| Formula | Case | Functional | Remark | Result |
|---|---|---|---|---|
| a-InGaZnO (In:Ga:Zn = 3:2:1) | Ga atom (bonded to 4 O; 2.64 Å from the defect) at an O vacancy holding two H (charge +2; as one H on metal and a hydroxyl; the missing O was bonded to 2 In and 2 Ga; nearest metals Ga at 1.7 Å, In at 2.3 Å, In at 2.4 Å, Ga at 2.6 Å and In at 3.5 Å) | LAK on r2SCAN geometries | such values missed their lab check; a learned potential made the glass | ⁷¹Ga C_Q -38.6 MHz |
| amorphous Ga-Zn oxide (Ga:Zn = 2:1) | Ga atom (bonded to 4 O; 4.00 Å from the defect) at an O vacancy holding two H (charge 0; as two H on metals; the missing O was bonded to 2 Ga and 2 Zn; nearest metals Ga at 2.2 Å, Ga at 2.4 Å, Zn at 2.5 Å, Zn at 2.6 Å and Ga at 3.6 Å) | LAK on r2SCAN geometries | such values missed their lab check; a learned potential made the glass; the sign means little, as η is near 1 | ⁷¹Ga C_Q 11.4 MHz |
| amorphous Ga-Zn oxide (Ga:Zn = 1:1) | Ga atom (with a share of the trapped electrons; neighbours O at 1.94, 1.95 and 1.95 Å; nearest metal Zn at 2.35 Å; 2.52 Å from the defect) at interstitial H (charge -1; as a hydroxyl; nearest metals Ga at 2.5 Å, Zn at 2.6 Å, Zn at 2.7 Å, Ga at 2.7 Å and Ga at 3.6 Å) | r²SCAN | such values missed their lab check; a learned potential made the glass; metals trap two of the electrons; includes a lasting rearrangement of the glass | ⁷¹Ga C_Q -35.0 MHz; asymmetry parameter of the nuclear quadrupole interaction 0.27 |
| Ga-Zn-O in the amorphous phase (Ga:Zn at. ratio 5:1) | Ga atom (bonded to 4 O; 2.74 Å from the defect) at interstitial H (charge +1; as a hydroxyl; nearest metals Ga at 2.4 Å, Ga at 2.5 Å, Ga at 2.7 Å, Ga at 3.1 Å and Ga at 3.4 Å) | LAK on r2SCAN geometries | such values missed their lab check; a learned potential made the glass; includes a lasting rearrangement of the glass; the sign means little, as η is near 1 | ⁷¹Ga C_Q -15.7 MHz |
| a-InGaZnO (In:Ga:Zn = 3:1:1) | Ga atom (bonded to 5 O at 1.88 to 2.06 Å), defect-free, quenched sample 5 | LAK on r2SCAN geometries | such values missed their lab check; a learned potential made the glass | ⁷¹Ga C_Q -12.5 MHz |
| a-InGaZnO (In:Ga:Zn = 1:2:1) | Ga atom (with a share of the trapped electrons; neighbours O at 1.89, 1.93 and 1.98 Å; nearest metal In at 2.60 Å; 2.78 Å from the defect) at interstitial H (charge -1; as a hydroxyl; nearest metals Zn at 2.3 Å, Zn at 2.4 Å, Zn at 2.6 Å, Ga at 2.8 Å and Ga at 3.5 Å) | HSE06 on r2SCAN geometries | such values missed their lab check; a learned potential made the glass; metals trap two of the electrons, and in HSE06 such forms are almost never as stable as charge +1; includes a lasting rearrangement of the glass | ⁷¹Ga C_Q 22.1 MHz; asymmetry parameter of the nuclear quadrupole interaction 0.69 |
| amorphous In-Ga-Zn oxide (In:Ga:Zn = 1:3:6) | Ga atom (bonded to 4 O; 3.74 Å from the defect) at an O vacancy holding one H (charge +1; as H on metal; the missing O was bonded to 2 Ga and 2 Zn; nearest metals Zn at 1.8 Å, Ga at 1.9 Å, Ga at 2.4 Å, Zn at 2.4 Å and Ga at 3.5 Å) | LAK on r2SCAN geometries | such values missed their lab check; a learned potential made the glass | ⁷¹Ga C_Q 17.2 MHz |
| a-InGaZnO (In:Ga:Zn = 4:2:3) | Ga atom (bonded to 4 O; 3.57 Å from the defect) at interstitial H (charge -1; as a hydroxyl; nearest metals Zn at 2.4 Å, In at 2.7 Å, In at 2.8 Å, In at 2.8 Å and Ga at 3.4 Å) | r²SCAN | such values missed their lab check; a learned potential made the glass; it may ionize in a larger cell; metals trap two of the electrons, and in HSE06 such forms are almost never as stable as charge +1; includes a lasting rearrangement of the glass | ⁷¹Ga C_Q 10.4 MHz; asymmetry parameter of the nuclear quadrupole interaction 0.41 |
| Ga2O3 in the amorphous phase | Ga atom (bonded to 4 O; 3.39 Å from the defect) at interstitial H (charge -1; as H on metal; nearest metals Ga at 1.7 Å, Ga at 1.9 Å, Ga at 2.8 Å, Ga at 3.2 Å and Ga at 3.3 Å) | HSE06 on r2SCAN geometries | such values missed their lab check; a learned potential made the glass; usually not the lowest form at this charge | ⁷¹Ga C_Q -15.6 MHz |
| In-Ga-O in the amorphous phase (In:Ga at. ratio 1:2) | Ga atom (bonded to 4 O; 3.53 Å from the defect) at an O vacancy holding one H (charge +1; as H on metal; the missing O was bonded to 2 In and 1 Ga; nearest metals Ga at 1.9 Å, In at 2.7 Å, Ga at 3.0 Å, Ga at 3.2 Å and In at 3.2 Å) | r²SCAN | such values missed their lab check; a learned potential made the glass | ⁷¹Ga C_Q 19.3 MHz; asymmetry parameter of the nuclear quadrupole interaction 0.66 |
| a-InGaZnO (In:Ga:Zn = 2:3:1) | Ga atom (bonded to 4 O; 3.19 Å from the defect) at interstitial H (charge -1; as H on metal; nearest metals Zn at 1.6 Å, Ga at 1.7 Å, Ga at 3.2 Å, Ga at 3.5 Å and Zn at 3.6 Å) | LAK on r2SCAN geometries | such values missed their lab check; a learned potential made the glass; usually not the lowest form at this charge; the sign means little, as η is near 1 | ⁷¹Ga C_Q -25.8 MHz |
| In-Ga-O in the amorphous phase (In:Ga at. ratio 1:5) | Ga atom (bonded to 5 O at 1.88 to 2.02 Å) (the lower in coupling of 2 such), defect-free, quenched sample 8 | r2SCAN with semicore states | such values missed their lab check; a learned potential made the glass; the sign means little, as η is near 1 | ⁷¹Ga C_Q 7.9 MHz |